First-principles data

compound  case  functional  remark  result
C2H6(ads) → 2 CH3(ads) on Ir(211)  -  harmonic transition-state theory on RPBE//rev-vdW-DF2  -  log10 of the backward rate constant in s⁻¹ (300 °C, per site at unit coverages) -7.0; log10 of the reaction probability per collision from the gas (300 °C) -17.8
[RhCl(CO)2]2/Al(CH3)3/H2 thermal ALD process for RhAl on Al/Rh-terminated RhAl(110)  doses: 10 Pa for 2 s then 100 Pa for 10 s then 100 Pa for 10 s, with 5 s purges  a mean-field microkinetic model on r²SCAN+rVV10//rev-vdW-DF2 (worse than guessing on published processes)  this model missed its lab check; growth from the precursor alone may be false; the model has no sink for the precursor's carbon, so any that stays limits growth; self-limited growth, off the film's composition, with solid C favoured  net Al growth per cycle (100 °C) 0.064 atoms/nm²; net Rh growth per cycle (100 °C) 1.0 atoms/nm²
ionizing collision of an electron with a free MoCl5 molecule producing MoCl4 + Cl⁺ + 2e  -  ωB97M-V//ωB97X-D3(BJ)  not checked against measurements  thermochemical threshold energy at 0 K 14.67 eV
SiF2I(a) → SiF2(a) + I(a) on the Si-terminated (111) face of CoSi2  -  r²SCAN+rVV10//rev-vdW-DF2  the same calculation in rev-vdW-DF2 missed its lab check; the top lies below the separated reactants or products  activation barrier from the adsorbed reactant -0.07 eV
a-Ta2O5 with a surface OH coverage of 4.7 per nm²  reaction [C2H3O2]* + MoO2Cl2 → Cl* + [C2H3O2]MoO2Cl* at a full inhibitor layer of acetic acid (bound by AcOH + OH* → C2H3O2* + H2O; 3.9 per nm²), 1.27 nm² cell  ωB97M-V//r²SCAN+rVV10  not checked against measurements; in the adsorbed product the ligand only bridges to the surface; one patch of a glass that a learned potential made; the reference layer relaxed to a lower form; the slab has a lower form  reaction energy (from the separated reactants to the adsorbed products) -1.02 eV
InGaZnO4 in a low-density amorphous state at 4.75 g/cm³  Zn atom (bonded to 4 O; 3.67 Å from the defect) at an O vacancy (charge 0; the missing O was bonded to 1 In, 2 Ga and 1 Zn; nearest metals Ga at 1.6 Å, In at 2.1 Å, Ga at 2.2 Å, Zn at 2.5 Å and Ga at 2.9 Å)  HSE06 on r²SCAN geometries  such values missed their lab check; a learned potential made the glass  quadrupole coupling C_Q of ⁶⁷Zn 16.3 MHz
bare Ru(0001) slab  reaction AlMe2(OiPr) → AlMe(OiPr)* + Me* (AlMe2(OiPr) = isopropoxodimethylaluminium) at a full inhibitor layer of (dimethylamino)trimethylsilane (bound by SiMe3(NMe2) → SiC5H14N* + ½ H2; 1.9 per nm²), less one molecule per cell,, 1.57 nm² cell, gas at 10 Pa  transition-state theory on rev-vdW-DF2//r²SCAN+rVV10  not checked against measurements; an unconfirmed saddle; with estimated vibrations  log10 of the net rate per site in s⁻¹, ignoring competing reactions (150 °C) 4.4; log10 of the net rate per site in s⁻¹, ignoring competing reactions (250 °C) 4.3; log10 of the net rate per site in s⁻¹, ignoring competing reactions (350 °C) 4.2
a-HfO2 with a surface OH coverage of 6.7 per nm²  reaction MoO2Cl2 → MoO2Cl* + Cl* at a full inhibitor layer of butylphosphonic acid (bound by BuPO3H2 + OH* → PC4H10O3* + H2O; 3.3 per nm²), 1.19 nm² cell, gas at 10 Pa  transition-state theory on optB88-vdW//r²SCAN+rVV10  not checked against measurements; an unconfirmed saddle; one patch of a glass that a learned potential made; the product can fall back, so it assumes a further step that takes 1 s; with estimated vibrations  log10 of the net rate per site in s⁻¹, ignoring competing reactions (250 °C) -7.0; log10 of the net rate per site in s⁻¹, ignoring competing reactions (400 °C) -8.5; log10 of the net rate per site in s⁻¹, ignoring competing reactions (550 °C) -9.4
alpha-quartz SiO2  O_{i} defect, charge +1, spin 1/2, about C1 symmetry, nucleus: Si with 4 O at 1.57 to 1.78 Å, 1.78 Å from the atom with the most spin  r²SCAN on HSE06 geometries  the isotropic part lacks core polarization  isotropic ²⁹Si hyperfine coupling a 14.2 MHz; axial ²⁹Si hyperfine coupling b (A∥ = a + 2b) -0.59 MHz
an extra Ru atom in hydrogenated amorphous carbon (a-C:H) with 36% H  mean over cells' lowest sites  r²SCAN+rVV10 on r²SCAN geometries  not checked against measurements; the glass is a bond-switching model; inside a band  transition level above valence band (+2/+1) -1.06 eV
Si(100)-(2×1) with two Cl atoms per dimer, one at each end  O atom (in C3H6O2; bonded to H and C) of reacted EtCOOH (inserted into a surface Si-Si bond), coverage 0.85 per nm²  r²SCAN on r²SCAN+rVV10 geometries  other products may be lower  Bader charge of O (ground state) -1.22 e; Bader charge of O (with the core hole, counting its charge) -0.79 e; adsorbate's gain of Bader electrons with the core hole (which overstates the charge transfer) 0.25
ionizing collision of an electron with a free CFCl3 molecule producing CFCl2 + Cl⁺ + 2e  -  ωB97M-V//ωB97X-D3(BJ)  -  thermochemical threshold energy at 0 K 16.22 eV
O vacancy in amorphous In–Ga–Zn–O with a cation ratio In:Ga:Zn of 4:1:1  174-atom sample no. 6  r²SCAN  a learned potential made the glass; not checked against measurements  mean energy over all O sites, relative to the most stable form found (charge +2, each only locally relaxed) 1.38 eV; standard deviation of the energy over all O sites (charge +2, each only locally relaxed) 0.66 eV
a single Mo adatom at a close-packed step, with W in every second site of its edge, of Mo(110)  -  transition-state theory on r²SCAN+rVV10  this method missed its lab check on barriers; the slab's magnetism may be an artefact; the added element's arrangement is assumed  rate per path of hopping on the terrace (25 °C) 7.9 s⁻¹; rate per path of hopping on the terrace (100 °C) 1600 s⁻¹; rate per path of hopping on the terrace (250 °C) 640000 s⁻¹; rate per path of hopping on the terrace (400 °C) 1.8e+07 s⁻¹
the product complex of the gas-phase abstraction Ni(acac)2 + OH → Ni(CH3C(O)CHC(CH2)O)(acac) + H2O  quartet; acac: acetylacetonate  ωB97X-D3(BJ)  a ground state's spin is unsure  entropy at 298 K and 1 bar relative to the separated reactants -142.0 J/(mol K)
amorphous indium-zinc oxide (1:3 In:Zn)  Zn atom (bonded to 5 O; to 4 O without the defect; 2.34 Å from the defect) at interstitial H (charge +1; as a hydroxyl; nearest metals Zn at 2.3 Å, In at 2.5 Å, Zn at 2.7 Å, Zn at 2.7 Å and Zn at 2.8 Å)  r²SCAN  not checked against measurements; a learned potential made the glass; includes a lasting rearrangement of the glass; without the cell's charged background, about 0.2 eV higher per unit of positive charge; with the core hole its sign may differ  initial-state Zn 1s binding-energy shift (relative to its element's mean in the defect-free film) -0.27 eV; initial-state Zn 1s binding-energy shift (relative to the same atom without the defect) -0.02 eV
HCHO adsorbed on hydroxylated anatase TiO2(001), with 4.7 terminal OH per nm²  coverage 0.78 per nm², intact  r²SCAN+rVV10  the real surface's reconstruction is left out; at best metastable, as a reacted form is lower in r2SCAN+rVV10  deformation energy of the surface 0.12 eV; deformation energy of the adsorbate 0.01 eV; interaction energy of the deformed adsorbate and surface -0.72 eV; nonlocal dispersion term of the adsorption energy -0.13 eV; zero-point energy change on adsorption 0.08 eV; highest harmonic wavenumber of the adsorbate 3038 cm-1
gas-phase ion-pair formation e⁻ + W(NtBu)2(NMe2) → W(NtBu)2⁺ + NMe2⁻ + e⁻  -  PBE0-D3(BJ)//ωB97X-D3(BJ)  not checked against measurements  thermochemical threshold energy at 0 K 9.96 eV
vacant N site close to the coherent, pseudomorphic Al0.25Ga0.75N/GaN(0001) interface  0.9 Å into the GaN from interface 2, the N face, (000-1), of GaN against Al0.25Ga0.75N, at a site bonded to 1 Al + 3 Ga  HISS  one site in one model; shallow levels aren't counted  stable charge with the Fermi level at the VBM of GaN 3 e; stable charge with the Fermi level at the CBM of GaN -1 e
a free-standing (-111) film of 3 cation layers cut from monoclinic (P21/c) ZrO2  with 4 H2O taken up on each face per 44 Å² cell  one-shot HSE06 on r²SCAN+rVV10 orbitals and geometries  not checked against measurements; some molecules are loosely bound and turn easily; sensitive to the arrangement of H; the k-mesh can miss a band edge  ionisation energy (face with the higher vacuum level) 7.35 eV; ionisation energy (face with the lower vacuum level) 6.43 eV; electron affinity (face with the higher vacuum level) 1.78 eV; electron affinity (face with the lower vacuum level) 0.87 eV; calculated band gap (counting any surface states) 5.57 eV
TiBr4 + SiF2 → Ti(SiBrF2)Br3 (insertion, gas phase)  -  PW6B95-D3(BJ) on a saddle from the learned potential OrbMol-v2  not checked against measurements; DFT didn't confirm this saddle  transition-state electronic energy relative to the separated reactants (singlet path, step 1 of 2) -14.2 kJ/mol; transition-state electronic energy relative to the separated reactants (singlet path, step 2 of 2) -50.2 kJ/mol
amorphous WO3 with 4.1 OH per nm² (a model of tungsten's native oxide)  full inhibitor layer of bis(dimethylamino)dimethylsilane (bound by SiMe2(NMe2)2 + 2 H* → SiC4H13N* + C2H7N), 1.46 nm² cell, 2.0 molecules per nm²  optB88-vdW//r²SCAN+rVV10  r2SCAN+rVV10 missed its lab check on layers' densities and losses; one patch of a glass that a learned potential made; the first product reacted further  mean reaction energy per molecule -1.45 eV; reaction energy of putting back the most weakly held molecule -0.91 eV
a 5-layer stack of MoS2 in AbA BcB CaC AbA BaB stacking  sites lettered from the bottom, anions in capitals  optB86b-vdW  not checked against measurements  calculated band gap 0.95 eV
the gas-phase ion-pair formation e⁻ + MgEt(NH2) → Mg(NH2)⁻ + C2H5⁺ + e⁻  -  r²SCAN-D4//ωB97X-D3(BJ)  not checked against measurements  thermochemical threshold energy at 0 K 9.47 eV